Computed values

Calculations on MnFe3Pb4 (R3) with DFT (PBEsol) yield a formation energy of 0.55 eV per atom.
Calculations on CrAu3 (Pm-3m, no. 221) with TM (remark: doubtful: it includes the strain energy of another functional's geometry) yield a formation energy of 0.09 eV per atom.
Calculations on U2Ta (I4/mmm, no. 139) with MACE-MPA-0 (machine-learned potential) yield a formation energy of 0.19 eV per atom.
Calculations on Nb2Cr3Ru (R-3m, no. 166) with MACE-MPA-0 (machine-learned potential) yield a formation energy of -0.09 eV per atom.